At the DFT-LDA level, beta-Si3N4 (at 4 GPa, started as P63) (remark: doubtful: it includes the strain energy of another functional's geometry) shows a ΔH relative to I-43d of -59.76 meV/atom.